At the r2SCAN level, Br$_{16}$Cl$_{2}$Cs$_{6}$Ti$_{3}$Tl$_{3}$ [Cm, monoclinic] (middle impurity pair) shows a closest separation of the Cl atom pair of 4.627 angstrom. According to LDA, ordered In$_{0.5}$Al$_{0.5}$As [P3m1, trigonal] has a theoretical minimum direct band gap of 0.400 eV. At the HSE06 level, Ag4CdGe2S7 [Cc] shows a formation energy from the elements of -0.40 eV/atom. According to HSE06, a neutral vacant Ba site (Va$_\text{Ba}$) (site 1 of 2) in Ba$_{3}$Fe$_{2}$O$_{9}$Sc [P-3m1, trigonal] (cell size N$_{atoms}$ = 30) has an electronic density of states near the Fermi level (within about 0.4 eV) of 0.153 states/eV per atom, a spin polarization around the Fermi energy of 27.11 %, a total spin moment per cell of 14.06 μB and a highest spin magnetic moment among all atomic sites of 3.163 μB. At the PBEsol+D3(BJ) level, Bi$_{2}$CaS$_{4}$ [R-3m, rhombohedral] shows an average electron effective mass of 0.27 m_0. According to MACE-MPA-0 (machine-learned potential), BaBi$_{2}$ [I4$_{1}$/amd, tetragonal] has a stiffness matrix element C44 of 7.44 GPa, a Poisson's ratio from the Hill-averaged bulk and shear moduli of 0.430, a polycrystalline longitudinal sound velocity of 2.212 km/s, a polycrystalline shear wave velocity of 0.773 km/s and a Debye characteristic temperature from elastic data of 78.22 K. According to PBEsol, MnIn2S2Se2 [Cm] has an a-axis length of 6.905 angstrom, a b-axis length of 4.046 angstrom and a lattice parameter c of 12.08 angstrom. At the PBEsol level, As at the P position (As$_\text{P}$) in AlHPRb [P6$_{3}$mc, hexagonal] (1/18 substitution) shows an energy of substitution of 0.13 eV. At the r2SCAN level, the (100) surface of HfNbPd [P4/nmm] (5.1 Å film) shows a work function Φ of 3.72 eV. According to HSEsol, ordered W$_{0.5}$Mo$_{0.5}$Si [P4mm, tetragonal] has a theoretical E$_{gap}$ of 0.00 eV. At the r2SCAN level, a neutral vacant Ga site (Va$_\text{Ga}$) (site 3 of 4) in Al$_{2}$As$_{7}$Ga$_{4}$In [R3m, rhombohedral] (cell size N$_{atoms}$ = 42) shows an average nearest-neighbor outward relaxation at the defect site of -0.190 angstrom and a maximum atomic displacement in the host lattice of 0.257 angstrom. According to PET-OMat-S (machine-learned potential), Si at the Bi position (Si$_\text{Bi}$) in AuBiK$_{2}$ [Cmcm, orthorhombic] (1/8 substitution) has an energy of substitution of 1.05 eV.